Computed values

r2SCAN meta-GGA run on ILiMnO6 (R-3) finished: largest atomic moment = 2.45 μB, magnetisation = 0.00 T, lead of parallel spins over the best other order = -5 meV per magnetic atom
r2SCAN meta-GGA run on N3Ti2W (P-62m) finished: largest atomic moment = 0.09 μB, magnetisation = 0.12 T, size of the spin polarisation at Fermi level = 42 %, lead of parallel spins over the best other order = 1.3 meV per magnetic atom
r2SCAN meta-GGA run on Cr3MnO8Zn2 (C2) finished: largest atomic moment = 3.26 μB, magnetisation = 0.00 T, lead of parallel spins over the best other order = -38.4 meV per magnetic atom
r2SCAN+U run on Cr2CsF6 (P212121) finished: largest atomic moment = 3.12 μB, magnetisation = 0.00 T, lead of parallel spins over the best other order = -2 meV per magnetic atom
r2SCAN+U run on CrO4SiSr (C2/c) finished: largest atomic moment = 3.02 μB, magnetisation = 0.00 T, lead of parallel spins over the best other order = -13 meV per magnetic atom
r2SCAN meta-GGA run on Lu2ScTl3 (P4/mmm) finished: largest atomic moment = 0.29 μB, magnetisation = 0.00 T, size of the spin polarisation at Fermi level = 0.0 %, lead of parallel spins over the best other order = -1 meV per magnetic atom
DFT (PBE) run on B3GdW (P21/m) finished: largest atomic moment = 6.91 μB, magnetisation = 0.00 T, size of the spin polarisation at Fermi level = 0.0 %, lead of parallel spins over the best other order = -6 meV per magnetic atom
DFT (PBE) run on Be3Fe (Pm-3m) finished: largest atomic moment = 1.58 μB, magnetisation = 0.54 T, size of the spin polarisation at Fermi level = 33 %, lead of parallel spins over the best other order = 114 meV per magnetic atom
r2SCAN meta-GGA run on FeSc3O6 (Cm) finished: largest atomic moment = 3.64 μB, magnetisation = 0.00 T, lead of parallel spins over the best other order = -161 meV per magnetic atom
r2SCAN meta-GGA run on ClGdH2O2 (P21/m) finished: largest atomic moment = 6.89 μB, magnetisation = 0.00 T, lead of parallel spins over the best other order = -1 meV per magnetic atom
DFT (PBE) run on Ag3Cs4F12Sr (Im-3) finished: largest atomic moment = 0.50 μB, magnetisation = 0.03 T, lead of parallel spins over the best other order = -6 meV per magnetic atom
DFT (PBE) run on AlCo4SnZr2 (P4/mmm) finished: largest atomic moment = 0.87 μB, magnetisation = 0.30 T, size of the spin polarisation at Fermi level = 100 %, lead of parallel spins over the best other order = 15 meV per magnetic atom
r2SCAN+U+rVV10 run on Cl6CuFeRb2 (C2/m) (remark: the magnetic order is undecided) finished: largest atomic moment = 3.57 μB, magnetisation = 0.00 T, lead of parallel spins over the best other order = -8 meV per magnetic atom
r2SCAN meta-GGA run on C4Ta3V (R-3m) finished: largest atomic moment = 0.67 μB, magnetisation = 0.00 T, size of the spin polarisation at Fermi level = 0.0 %, lead of parallel spins over the best other order = -20 meV per magnetic atom
DFT (PBE) run on K2Mn2Te8Y3 (P-3m1) finished: largest atomic moment = 4.01 μB, magnetisation = 0.19 T, size of the spin polarisation at Fermi level = 100 %, lead of parallel spins over the best other order = 19 meV per magnetic atom
r2SCAN meta-GGA run on gadolinium(I) chloride (R-3m) finished: largest atomic moment = 7.26 μB, magnetisation = 1.57 T, size of the spin polarisation at Fermi level = 39 %, lead of parallel spins over the best other order = 0.0 meV per magnetic atom